Calculated properties

formula & symmetry & method & volume [Å³/atom] \\
\hline
VIBr2 & Cmcm & r²SCAN+rVV10 & 31 \\
NaCo3O6 & C2/m & r2SCAN & 11 \\
MgBeH4 & C2221 & r²SCANh & 10 \\
Ac4BiO4Br & C2/m & r²SCANh & 25 \\
LiWN2 & P63/mmc & PBE & 10 \\
CdNi(CN)4 & I4/mmm & r2SCAN & 19 \\
LiMn5Sn2 & P4/mmm & r2SCAN & 17 \\
ZnFe2O2F4 & C2/m & r²SCAN+rVV10 & 11 \\
Ba2Lu2ZrO7 & C2/m & HSE06 & 15 \\
MnFeSe2 & P42/nmc & r²SCAN+rVV10 & 22 \\
KIr2Si2 & I4/mmm & r2SCAN & 19 \\
MgB2C2 & P-3m1 & r²SCANh & 9 \\
Rh2Te & I4/mmm & PBE & 19 \\
TiMoN2 & R-3m & PBE & 10 \\
Cs2Na2TiTe4 & C222 & r²SCAN+rVV10 & 41 \\
Tl2ReCl6 & Fm-3m & r²SCAN+rVV10 & 26 \\